Computed values

crystal  space group  system  theory  remark  isotropic ²⁹Si hyperfine coupling a [MHz]  axial ²⁹Si hyperfine coupling b (A∥ = a + 2b) [MHz]
diamond cubic Si  Fd-3m  B on Si's site next to interstitial Cr, charge +1, spin 2, about Cs symmetry, nucleus: Si with 4 Si at 2.35 to 2.36 Å, 4.81 Å from the atom with the most spin, mean of 3 alike  DD-PBE0 on HSE06 geometries  the isotropic part lacks core polarization  -5.74  -0.81
4H-SiC  P63mc  interstitial Ti, 4H polytype, charge +2, spin 1, about C3v symmetry, nucleus: Si with 4 C at 1.78 to 2.05 Å and 1 Ti at 2.22 Å, 2.22 Å from the atom with the most spin, mean of 3 alike  PBEsol on HSE06 geometries  the isotropic part lacks core polarization  -11.1  -2.91
beta-silicon nitride  -  point defect Mn_Si, charge 0, spin 3/2, about Cs symmetry, nucleus: Si with 4 N at 1.72 to 1.73 Å, 3.03 Å from the atom with the most spin  PBEsol on HSE06 geometries  the isotropic part lacks core polarization  -4.34  -0.68